Simulation summary

r2SCAN+rVV10 gives LiMn₃S₄Se₂ (P3̄m1) an electrons per atom (filled shells, Mn 3d) of 5.3, a band centre from the Fermi level (filled shells, Mn 3d) of -3.83 eV, an electrons per atom (filled shells, Se 4p) of 4.5, a band centre from the Fermi level (filled shells, Se 4p) of -3.26 eV, an electrons per atom (filled shells, S 3p) of 4.8 and a band centre from the Fermi level (filled shells, S 3p) of -3.68 eV.
r2SCAN+rVV10 gives Ba3Pd2Sb3 (Cmcm) an electrons per atom (filled shells, Sb 5p) of 4.2 and a band centre from the Fermi level (filled shells, Sb 5p) of -2.18 eV.
r2SCAN meta-GGA gives In5S7 (C2/m) an electrons per atom (filled shells, In 5s) of 1.0, a band centre from the Fermi level (filled shells, In 5s) of -6.82 eV, an electrons per atom (filled shells, In 5p) of 1.5, an electrons per atom (filled shells, S 3p) of 4.6 and a band centre from the Fermi level (filled shells, S 3p) of -3.89 eV.
r2SCAN meta-GGA predicts that Ag₃O₁₂SrTi₄ (Im3̄) has an electrons per atom (filled shells, Ag 4d) of 9.4, a band centre from the valence band top (filled shells, Ag 4d) of -3.29 eV, an electrons per atom (filled shells, Ti 3d) of 1.9, a band centre from the valence band top (filled shells, Ti 3d) of -4.04 eV, an electrons per atom (filled shells, O 2p) of 5.0 and a band centre from the valence band top (filled shells, O 2p) of -3.23 eV.
r2SCAN meta-GGA predicts that Al₈Mg₃Y (P3m1) has an electrons per atom (filled shells, Y 4d) of 2.5, a band centre from the Fermi level (filled shells, Y 4d) of -2.12 eV, an electrons per atom (filled shells, Al 3p) of 2.5 and a band centre from the Fermi level (filled shells, Al 3p) of -3.70 eV.
r2SCAN+rVV10 gives C13H9NO3 (P-1) an electrons per atom (filled shells, N 2p) of 3.2 and a band centre from the valence band top (filled shells, N 2p) of -5.84 eV.
r2SCAN meta-GGA gives AgLi₃Np₂S₆ (C2/m) an electrons per atom (filled shells, Ag 4d) of 9.8, a band centre from the valence band top (filled shells, Ag 4d) of -3.39 eV, an electrons per atom (filled shells, Np 6d) of 2.3, an electrons per atom (filled shells, Np 5f) of 3.9, a band centre from the valence band top (filled shells, Np 5f) of -1.40 eV and an electrons per atom (filled shells, S 3p) of 4.7.
r2SCAN+rVV10 predicts that K₂Sb₂Se₆U (C2/m) has an electrons per atom (filled shells, K 3p) of 6.0, a band centre from the valence band top (filled shells, K 3p) of -14.14 eV, an electrons per atom (filled shells, U 6d) of 2.4, an electrons per atom (filled shells, U 5f) of 2.9, a band centre from the valence band top (filled shells, U 5f) of -0.67 eV and an electrons per atom (filled shells, Sb 5s) of 1.9.
r2SCAN meta-GGA predicts that NaNdO₁₂P₄ (P2₁/c) has an electrons per atom (filled shells, Nd 5d) of 1.1, a band centre from the valence band top (filled shells, Nd 5d) of -3.34 eV, an electrons per atom (filled shells, P 3p) of 1.1, a band centre from the valence band top (filled shells, P 3p) of -5.46 eV, an electrons per atom (filled shells, O 2p) of 5.0 and a band centre from the valence band top (filled shells, O 2p) of -2.59 eV.
r2SCAN+U predicts that LiUBr5 (C2/c) has an electrons per atom (filled shells, U 6d) of 2.2, an electrons per atom (filled shells, U 5f) of 2.8, a band centre from the valence band top (filled shells, U 5f) of -0.73 eV, an electrons per atom (filled shells, Br 4p) of 5.3 and a band centre from the valence band top (filled shells, Br 4p) of -1.75 eV.
r2SCAN+rVV10 gives HoIS (Pmmn) an electrons per atom (filled shells, Ho 5d) of 1.8, an electrons per atom (filled shells, S 3p) of 4.7, a band centre from the valence band top (filled shells, S 3p) of -1.98 eV, an electrons per atom (filled shells, I 5p) of 5.3 and a band centre from the valence band top (filled shells, I 5p) of -1.22 eV.
r2SCAN+rVV10 gives C₁₀H₆ClNO (P2₁/c) an electrons per atom (filled shells, N 2p) of 3.5, a band centre from the valence band top (filled shells, N 2p) of -3.49 eV, an electrons per atom (filled shells, Cl 3p) of 5.1 and a band centre from the valence band top (filled shells, Cl 3p) of -3.16 eV.
r2SCAN+rVV10 gives C₂₈H₃₇N₃O₉ (P1) an electrons per atom (filled shells, C 2p) of 2.7, a band centre from the valence band top (filled shells, C 2p) of -5.59 eV, an electrons per atom (filled shells, H 1s) of 0.6, a band centre from the valence band top (filled shells, H 1s) of -6.04 eV, an electrons per atom (filled shells, O 2p) of 4.6 and a band centre from the valence band top (filled shells, O 2p) of -4.67 eV.
r2SCAN meta-GGA gives scandium niobate (Pnc2) an electrons per atom (filled shells, Sc 3d) of 1.1, a band centre from the valence band top (filled shells, Sc 3d) of -2.57 eV, an electrons per atom (filled shells, Nb 4d) of 2.5, a band centre from the valence band top (filled shells, Nb 4d) of -3.55 eV, an electrons per atom (filled shells, O 2p) of 4.9 and a band centre from the valence band top (filled shells, O 2p) of -2.11 eV.
r2SCAN+U+rVV10 predicts that Cl₁₂Fe₃K (R3c) has an electrons per atom (filled shells, K 3p) of 6.0, a band centre from the Fermi level (filled shells, K 3p) of -11.42 eV, an electrons per atom (filled shells, Fe 3d) of 5.8, a band centre from the Fermi level (filled shells, Fe 3d) of -5.32 eV, an electrons per atom (filled shells, Cl 3p) of 5.4 and a band centre from the Fermi level (filled shells, Cl 3p) of -1.65 eV.
r2SCAN meta-GGA predicts that Cu₆GaMn (P6̄m2) has an electrons per atom (filled shells, Mn 3d) of 5.5, a band centre from the Fermi level (filled shells, Mn 3d) of -3.50 eV, an electrons per atom (filled shells, Cu 3d) of 9.8, a band centre from the Fermi level (filled shells, Cu 3d) of -3.39 eV, an electrons per atom (filled shells, Ga 4s) of 1.3 and a band centre from the Fermi level (filled shells, Ga 4s) of -7.40 eV.